| compound | symmetry | theory | remark | result |
|---|---|---|---|---|
| Cu3SI2 | Imm2 | the RPA on formation and cohesion (on r2SCAN's orbitals) | - | formation energy from exact exchange plus RPA correlation (EXX+RPA) -0.24 eV per atom; E_coh (RPA) 2.72 eV per atom |
| TiCrC2 | R-3m | the RPA on formation and cohesion (on r2SCAN's orbitals) | from hcp Ti | formation energy from exact exchange plus RPA correlation (EXX+RPA) -0.41 eV per atom |